DFT results

We ran rMS-RPBEl on silicon-site manganese (Mn<sub>Si</sub>) in 1T-silicon ditelluride (1 in 9) (remark: doubtful: it includes the strain energy of another functional's geometry) and found that its substitution energy is -1.28 eV.

When mercury-site gallium (Ga<sub>Hg</sub>) (site 1 of 3) in Hg<sub>6</sub>CdSeTe<sub>6</sub> (Imm2) (1 in 12) is calculated with r2SCAN+SOC (remark: doubtful: it includes the strain energy of another functional's geometry), the substitution energy is 0.22 eV.

When Si substituting for P (site 3 of 3) in Al4NP3 (R3m) (1 in 12) is calculated with hybrid DFT (HSE06) (remark: doubtful: it includes the strain energy of another functional's geometry), the substitution energy is 2.91 eV.

We ran hybrid DFT (HSE06) on tantalum-site vanadium in FeTaAs (Pnma) (1 in 8) and found that its substitution energy is 0.26 eV.

When indium-site gold (Au<sub>In</sub>) (site 2 of 2) in gamma-indium monoselenide (1 in 14) is calculated with GAM (remark: doubtful: it includes the strain energy of another functional's geometry), the substitution energy is 1.46 eV.

When arsenic-site tin (Sn<sub>As</sub>) in Si<sub>3</sub>As<sub>4</sub> (P-43m) (1 in 16) is calculated with TPSS (remark: doubtful: it includes the strain energy of another functional's geometry), the substitution energy is 0.93 eV.

When lutetium-site zirconium (Zr<sub>Lu</sub>) in MnLu<sub>2</sub>Se<sub>4</sub> (I4<sub>1</sub>/amd) (1 in 8) is calculated with hybrid DFT (HSE06) (remark: doubtful: it includes the strain energy of another functional's geometry), the substitution energy is 2.00 eV.

When Se substituting for S (next to 3 W) in a sheet of TaW2SnS8 (1 in 32) is calculated with DFT-PBEsol, the substitution energy is 0.43 eV.